Relaxed structures from a DFT study of the reaction Si2H6* → SiH3SiH2* + H* on Ru/Si-terminated CsCl-type RuSi(110) precovered with 7.2 Cl per nm²

They can include metastable forms and reference structures, such as a clean host or a free molecule. Learned potentials proposed many of the starting structures, and made any amorphous part.

A slab (Cl7Ru32Si32), relaxed in rev-vdW-DF2 with the first 32 atoms held:
71
Lattice="10.1525 0 0 -3.3842 9.5719 0 0 0 22.5" pbc="T T F"
Ru 0.846 1.196 6
Si 3.384 1.196 6
Ru 5.922 1.196 6
Si 8.46 1.196 6
Si 0 3.59 6
Ru 2.538 3.59 6
Si 5.076 3.59 6
Ru 7.614 3.59 6
Ru -0.846 5.982 6
Si 1.692 5.982 6
Ru 4.23 5.982 6
Si 6.768 5.982 6
Si -1.692 8.375 6
Ru 0.846 8.375 6
Si 3.384 8.375 6
Ru 5.922 8.375 6
Si 0 0 8.072
Ru 2.538 0 8.072
Si 5.076 0 8.072
Ru 7.614 0 8.072
Ru -0.846 2.393 8.072
Si 1.692 2.393 8.072
Ru 4.23 2.393 8.072
Si 6.768 2.393 8.072
Si -1.692 4.786 8.072
Ru 0.846 4.786 8.072
Si 3.384 4.786 8.072
Ru 5.922 4.786 8.072
Ru -2.538 7.179 8.072
Si 0 7.179 8.072
Ru 2.538 7.179 8.072
Si 5.076 7.179 8.072
Ru 2.521 3.537 10.047
Ru 7.603 3.588 10.045
Ru 4.229 5.991 10.015
Ru 0.81 1.178 10.128
Ru 5.925 1.201 10.062
Ru -0.798 5.985 10.072
Ru 5.951 8.336 10.091
Ru 0.842 8.393 10.095
Si 3.383 8.372 10.142
Si 3.396 1.202 10.185
Si 8.458 1.224 10.195
Si -0.027 3.592 10.208
Si 5.053 3.614 10.2
Si 1.741 5.942 10.202
Si 6.8 5.959 10.192
Si -1.71 8.373 10.236
Ru 4.265 2.433 12.149
Ru 5.798 4.897 12.119
Si -0.004 7.164 12.113
Ru 2.536 7.197 12.103
Ru 4.185 9.571 12.081
Ru 2.513 0.057 12.15
Si 1.765 2.425 12.175
Ru 9.202 2.482 12.176
Ru 0.972 4.717 12.168
Ru -2.493 7.05 12.194
Si 5.041 7.213 12.207
Si 5.054 0.006 12.251
Si 0.034 0.095 12.421
Si 6.797 2.502 12.385
Si -1.481 4.826 12.762
Si 3.408 4.801 12.853
Cl 4.288 8.146 14.237
Cl 7.026 5.599 14.306
Cl 0.444 9.208 14.285
Cl -0.329 1.335 14.372
Cl 5.765 2.329 14.363
Cl 0.048 4.993 14.486
Cl 3.423 4.874 14.959
